Computed values

Li2ZnSnSe4 (I-4) (biaxially strained by -1% in the (001) plane) was studied in optB88-vdW, where its directionally averaged hole effective mass (harmonic mean) equals 0.427 m₀, its strain-induced change in total energy equals 0.554 meV per atom and its mean in-plane stress σ∥ (positive = tensile) equals -0.342 GPa.
Sc2Al3BN6 (P3m1) was studied in revPBE, where its directionally averaged hole effective mass (harmonic mean) equals 1.562 m₀.
Within vdW-DF-cx, m-HfO2 (uniaxial strain ∥ [010]: +1.5%) is found to have a directionally averaged hole effective mass (harmonic mean) of 2.401 m₀.
Within PBE+D3, Li8PbO6 (R-3) (+2.25% shear deformation between [1-100] and [0001]) (remark: doubtful) is found to have a directionally averaged hole effective mass (harmonic mean) of 1.663 m₀.
La2YLuO6 (Pm) (at the lattice parameters of La2YScO6) was studied in PBE (remark: doubtful), where its directionally averaged hole effective mass (harmonic mean) equals 2.403 m₀.
Within PBEsol, NaTlZn2F6 (Pmm2) (at 2.5 GPa) (remark: doubtful) is found to have a directionally averaged hole effective mass (harmonic mean) of 1.458 m₀.
Within PBEsol, SiO2 (P6222) (+1.5% shear strain between [1-100] and [11-20]) (remark: doubtful) is found to have a directionally averaged hole effective mass (harmonic mean) of 2.992 m₀.
Within PBE, ordered AlSb0.25As0.75 (P-43m) is found to have a directionally averaged hole effective mass (harmonic mean) of 0.193 m₀.
Within r²SCAN+D3(BJ), MoSeS (C2/m) (biaxially strained by +2% in the (100) plane) is found to have a directionally averaged hole effective mass (harmonic mean) of 0.736 m₀, a strain-induced change in total energy of 11.40 meV per atom and a mean in-plane stress σ∥ (positive = tensile) of 4.770 GPa.
Within rev-vdW-DF2, ordered WS1.75Se0.25 (Pm) (under uniaxial strain of +1% in the [010] direction, other dimensions fixed) is found to have a directionally averaged hole effective mass (harmonic mean) of 0.633 m₀.
Within PBEsol, ordered Hf0.5Ti0.5Sn0.5Si0.5O4 (I-4m2) (at a pressure of 12 GPa) is found to have a directionally averaged hole effective mass (harmonic mean) of 1.383 m₀.
InGa2BN4 (P3m1) (at 8 GPa) was studied in rev-vdW-DF2, where its directionally averaged hole effective mass (harmonic mean) equals 0.536 m₀.
Within GLLB-SC, Ba2ScNbO6 (P4/mmm) (remark: doubtful) is found to have a directionally averaged hole effective mass (harmonic mean) of 1.933 m₀.
Within PBEsol, ZrSi3O8 (P-4m2) (biaxially strained by +1.5% in the (001) plane) is found to have a directionally averaged hole effective mass (harmonic mean) of 1.872 m₀, a strain-induced change in total energy of 2.507 meV per atom and a mean in-plane stress σ∥ (positive = tensile) of 1.423 GPa.
Within LDA, ordered Ge0.25Si0.75O2 (C2) (uniaxial strain ∥ [100]: -1.6%) is found to have a directionally averaged hole effective mass (harmonic mean) of 2.442 m₀.
Pb2InNbO6 (Amm2) (biaxially strained by -2% in the (100) plane) was studied in PBE (remark: doubtful), where its directionally averaged hole effective mass (harmonic mean) equals 1.284 m₀.
AlBAs2 (Pmm2) was studied in rev-vdW-DF2, where its directionally averaged hole effective mass (harmonic mean) equals 0.464 m₀.
GeTiO4 (P-42_1m) was studied in PBEsol, where its directionally averaged hole effective mass (harmonic mean) equals 1.616 m₀.
Within r²SCAN+SOC, BiSbO4 (Cmmm) (biaxially strained by +1.6% in the (001) plane) is found to have a directionally averaged hole effective mass (harmonic mean) of 0.716 m₀.
ordered ZnSi0.5Ge0.5Sb2 (Pc) was studied in MS2 (remark: doubtful: the gap is so narrow that the bands may be inverted), where its directionally averaged hole effective mass (harmonic mean) equals 0.097 m₀.
Within r2SCAN, ordered BaZr0.5Ti0.5O3 (P4/mmm) (biaxially strained by -1.5% in the (110) plane) (remark: doubtful) is found to have a directionally averaged hole effective mass (harmonic mean) of 1.367 m₀.
rock-salt AgCl ((001)-plane biaxial strain: +1%, cell clamped out of plane) was studied in GFN1-xTB (tight binding), where its directionally averaged hole effective mass (harmonic mean) equals 0.980 m₀, its strain-induced change in total energy equals 1.924 meV per atom and its mean in-plane stress σ∥ (positive = tensile) equals 1.367 GPa.
Sc2Ge2Se5 (P-3m1) was studied in LDA, where its directionally averaged hole effective mass (harmonic mean) equals 0.652 m₀, its Hill shear modulus equals 25.60 GPa, its Young's modulus (Voigt–Reuss–Hill average) equals 64.66 GPa, its c11 equals 109.7 GPa and its c12 equals 28.77 GPa.
CaZrO3 (Cm) ((010)-plane biaxial strain: -2.4%, cell clamped out of plane) was studied in r2SCAN (remark: doubtful), where its directionally averaged hole effective mass (harmonic mean) equals 2.880 m₀ and its strain-induced change in total energy equals 15.47 meV per atom.
Within PBE, ordered Sc0.25Al0.75N (P3m1) (at the lattice parameters of GaAl3N4) is found to have a directionally averaged hole effective mass (harmonic mean) of 1.235 m₀.
ordered Ga0.5AlIn0.5O3 (R3) (+2.25% shear deformation between [1-100] and [0001]) was studied in GLLB-SC (remark: doubtful), where its directionally averaged hole effective mass (harmonic mean) equals 1.943 m₀.
Within PBEsol, Na6SiWO8 (P2) (+0.5% biaxial strain in the (100) plane) (remark: doubtful) is found to have a directionally averaged hole effective mass (harmonic mean) of 2.886 m₀.
Within PBE, Cs2MnNiI6 (P-3m1) (uniaxial strain ∥ [1-100]: -3.6%) (remark: doubtful) is found to have a directionally averaged hole effective mass (harmonic mean) of 1.517 m₀.
ordered Sn0.5Ge0.5S (Pmn2_1) (+1.8% shear deformation between [001] and [100]) was studied in LDA, where its directionally averaged hole effective mass (harmonic mean) equals 0.303 m₀.
ordered Hf0.5Zr0.5O2 (Cmmm) ((001)-plane biaxial strain: +1.5%, cell clamped out of plane) was studied in PBE (remark: doubtful), where its directionally averaged hole effective mass (harmonic mean) equals 2.198 m₀.
Within PBEsol, GaScO3 (R3m) is found to have a directionally averaged hole effective mass (harmonic mean) of 0.647 m₀.
Within PBE, PbSi3C4 (P3m1) is found to have a directionally averaged hole effective mass (harmonic mean) of 0.599 m₀.